{"formula": "Ca4Mg3CoS8", "sg": "Fmm2", "xc": "PET-OMat-S (machine-learned potential)", "highest zone-centre vibration of the computed cell [cm⁻¹]": 448.9, "energy of mixing from CaMgS2 and CaCoS2 in the Pmmn structure [meV/atom]": 30.58}
{"formula": "Cs2H4AsPO8", "sg": "C2", "xc": "vdW-DF2", "remark": "doubtful: it includes the strain energy of another functional's geometry", "energy of mixing from CsH2PO4 and CsH2AsO4 in the Fdd2 structure [meV/atom]": 1.577}
{"formula": "HgBiAs(11-20) surface", "sg": "R3m", "case": "4.0 Å slab", "xc": "PET-OMAD-S (machine-learned potential)", "surface energy [J/m²]": 0.3}
{"formula": "BiTeSe4", "sg": "P2/m", "case": "isolated sheet, 1L", "xc": "optB86b-vdW", "remark": "doubtful: it includes the strain energy of another functional's geometry", "energy of formation [eV per atom]": 0.0}
{"formula": "RbNa2AcI6", "sg": "R3", "case": "neutral vacant Na site (VNa) (site 2 of 2), 30-atom supercell, elemental reference states", "xc": "MACE-MPA-0 (machine-learned potential)", "defect formation energy [eV]": 2.2}
{"formula": "CrMn2AuN", "sg": "P2", "case": "Sb dopant on an Au site (SbAu), 1 in every 6 substituted", "xc": "DFT (r2SCAN)", "remark": "doubtful", "substitution energy [eV]": 1.1}
{"formula": "Ge5Si11", "sg": "P3m1", "case": "neutral vacant Si site (VSi) (site 7 of 11), 64-atom simulation cell", "xc": "hybrid DFT (HSE06)", "remark": "doubtful: the cell, or its vacuum, may be too small for this result", "calculated widest gap near the Fermi level [eV]": 0.728, "calculated gap between filled and empty levels [eV]": 0.728}
{"formula": "ZrSnS3Te", "sg": "P3m1", "case": "neutral vacant S site (VS) (site 2 of 3), 24-atom supercell, elemental reference states", "xc": "DFT (r2SCAN)", "remark": "doubtful: it includes the strain energy of another functional's geometry", "defect formation energy [eV]": 1.8}
{"formula": "Ruddlesden-Popper Sr2TiO4", "sg": "I4/mmm", "xc": "HSEsol", "calculated smallest direct gap [eV]": 3.631}
{"formula": "Zr3ZnN", "sg": "Cmcm", "xc": "DFT (r2SCAN)", "calculated band gap [eV]": 0.0}
{"formula": "Fr3Ag3Sb2", "sg": "R-3m", "xc": "N12", "energy of formation [eV per atom]": -0.2}
{"formula": "Rb2MgMnF6", "sg": "Fm-3m", "case": "neutral interstitial Li (Li(i)), 40-atom simulation cell", "xc": "DFT-PBEsol", "calculated widest gap near the Fermi level [eV]": 2.179, "calculated gap between filled and empty levels [eV]": 0.000}
{"formula": "Ti2Sn", "sg": "I4/mmm", "case": "(001) surface, 18.0 Å film", "xc": "r2SCAN+SOC", "work function [eV]": 3.5}
{"formula": "Zr6AuSn", "sg": "Pm-3", "case": "In dopant on a Sn site (InSn), 1 in every 4 substituted", "xc": "DFT (r2SCAN)", "density of states within about 0.4 eV of the Fermi level [states/eV per atom]": 0.817}
{"formula": "SrPd5Bi2", "case": "film, in (001) orientation,, ≈12-Å-thick layer with the outermost Bi substituted by Pb, indices in the ordered crystal's lattice basis", "xc": "vdW-DF-cx", "work function [eV]": 4.1}
{"formula": "PdZnF4", "sg": "I-4", "case": "neutral vacant Pd site (VPd), 24-atom simulation cell", "xc": "DSH", "remark": "doubtful", "calculated widest gap near the Fermi level [eV]": 2.544, "net spin moment of the cell [μB]": 2}
{"formula": "Ti2S3Te", "sg": "Pm", "xc": "r2SCAN+D3(BJ)", "lattice constant a [Å]": 6.154, "lattice constant b [Å]": 3.443, "lattice constant c [Å]": 6.062, "density [g/cm³]": 4.131, "mean distance to the nearest neighbour [Å]": 2.465, "mean distance from Te to its 3 nearest neighbours [Å]": 2.785}
{"formula": "MgGa2S2Te2", "sg": "P1", "xc": "DFT-PBEsol", "energy of formation [eV per atom]": -0.6}
{"formula": "USbAsO6", "sg": "Cm", "case": "isolated sheet, 2-layer stack", "xc": "rVV10+U", "remark": "doubtful", "ionization potential [eV]": 5.6}
{"formula": "Cu4Al2InGaO8", "sg": "C2/m", "xc": "DFT-PBEsol", "volume [Å³ per atom]": 11}
{"formula": "YCuP(11-20) surface", "sg": "P-6m2", "case": "11.7 Å slab", "xc": "WC", "remark": "doubtful: it includes the strain energy of another functional's geometry", "surface energy [J/m²]": 1.6}
{"formula": "LuScTa2O8", "sg": "P2", "case": "Mo substituting for Ta (site 2 of 2), 1 in 4", "xc": "DFT (r2SCAN)", "net spin moment of the cell [μB]": 1, "largest spin moment on one atom [μB]": 0.832}
{"formula": "CaYPt2(110) surface", "sg": "P4/mmm", "case": "4.9 Å slab", "xc": "MS-PBEl", "remark": "doubtful: it includes the strain energy of another functional's geometry", "surface energy [J/m²]": 0.9}
{"formula": "Zr2NiAl8", "sg": "P4/mmm", "case": "neutral Zr vacancy, 33-atom cell", "xc": "TM", "density of states within about 0.4 eV of the Fermi level [states/eV per atom]": 0.353}
{"formula": "CrPd2Au", "sg": "P4/mmm", "xc": "DFT-PBEsol", "density of states within about 0.4 eV of the Fermi level [states/eV per atom]": 0.909, "spin polarisation near the Fermi level [%]": 74.60, "largest spin moment on one atom [μB]": 3.163}
{"formula": "Nb2W2O11", "sg": "R-3m", "xc": "r2SCAN+D3(BJ)", "remark": "doubtful", "hole mass (harmonic mean over directions) [m_e]": 2.444}
{"formula": "LiTl2TiCl6", "sg": "P-3m1", "xc": "DFT-PBEsol", "bulk modulus [GPa]": 13}
{"formula": "Pt4Ag", "sg": "C2/m", "xc": "DFT-PBEsol", "volume [Å³ per atom]": 15}
{"formula": "La2PtPd5", "sg": "Pbam", "case": "neutral La-on-Pd antisite (LaPd) (site 1 of 3), 32-atom simulation cell", "xc": "SOGGA", "density of states within about 0.4 eV of the Fermi level [states/eV per atom]": 0.273}
{"formula": "NpOI", "sg": "P4/nmm", "case": "isolated sheet, 3-layer stack", "xc": "r2SCAN+D3(BJ)", "remark": "doubtful", "density of states within about 0.2 eV of the Fermi level [states/eV per atom]": 1.027, "spin polarisation near the Fermi level [%]": 100}
{"formula": "ScTi3", "sg": "Pmmn", "case": "neutral Sc-on-Ti antisite (ScTi) (site 1 of 2), supercell of 32 atoms, under titanium-rich conditions", "xc": "MACE-MPA-0 (machine-learned potential)", "defect formation energy [eV]": 0.0}
{"formula": "TiAg2Al", "sg": "Fm-3m", "xc": "DFT-PBEsol", "volume [Å³ per atom]": 16}